Calculated properties

tetragonal Ti$_{4}$PdCu (space group I422) was studied in AM05, where its N(E) within ~0.2 eV of E$_{F}$ equals 1.456 states/eV per atom.
Within HSE06+D3, monoclinic ZrPtSSe$_{3}$ (space group Cm) is found to have an average nearest-neighbor distance at the 6-coordinate Zr site of 2.635 Å.
orthorhombic Ti$_{2}$TaNi (space group Ama2) was studied in SevenNet-0 (machine-learned potential) (remark: without LO-TO splitting), where its highest optical phonon frequency at Γ equals 235 cm⁻¹.
delafossite silver gallate (space group R-3m) was studied in RPA@r2SCAN, where its formation energy equals -1.43 eV per atom.
LaRuC2 (space group P41) was studied in MS1 (remark: doubtful: it includes the strain energy of another functional's geometry), where its formation energy equals -0.13 eV per atom.
hexagonal Ca$_{9}$Te$_{2}$SeC$_{9}$ (space group P-62m) was studied in DFT (r2SCAN), where its calculated lowest direct band-gap energy E$_{dir}$ equals 1.590 eV.
Within DFT (PBEsol), Pt<sub>6</sub>IrFe (space group I4/mmm) is found to have a N(E) within ~0.2 eV of E$_{F}$ of 0.899 states/eV per atom, a spin polarisation of the electronic states near the Fermi level of 9.02 %, a largest local spin magnetic moment μ$_{spin}$ of 3.130 μB, a magnetocrystalline anisotropy K per atom (K > 0 for an easy axis) of -0.383 meV atom⁻¹ and a MAE per unit volume (positive for easy-axis anisotropy) of -4.226 MJ/m³.
Experiment gives Mg0.5Zn0.5O (alloy) a band gap of 4.5 eV (film, metastable solid solution). Within DD-RSH-CAM, tetragonal ordered Mg$_{0.5}$Zn$_{0.5}$O (space group I-42d) (+0.75% biaxial strain parallel to (001)) is found to have a calculated band-gap energy of 5.30 eV.
Within hybrid DFT (HSE06), scheelite SrWO4 (space group I41/a) (-3.6% biaxial strain in the (110) plane) is found to have a calculated band-gap energy of 5.93 eV.
Within DFT (r2SCAN), trigonal Ca$_{3}$PbSn$_{2}$O$_{9}$ (space group P-3m1) is found to have a calculated band-gap energy of 1.19 eV.
Within SevenNet-0 (machine-learned potential), cubic Cu$_{3}$Mg (space group Pm-3m) is found to have an aggregate compressional wave velocity V$_{P}$ of 4.500 km s⁻¹, a transverse acoustic velocity v$_{T}$ in polycrystalline form of 2.120 km s⁻¹ and a Θ$_{D}$ (elastic) of 299.9 K.
Within HISS, monoclinic Co$_{3}$RuAl$_{2}$ (space group Cm) (remark: doubtful: the cell isn't fully relaxed) is found to have a N(E) within ~0.2 eV of E$_{F}$ of 0.185 states/eV per atom, a spin polarisation of the electronic states near the Fermi level of 49.52 % and a largest local spin magnetic moment μ$_{spin}$ of 1.988 μB.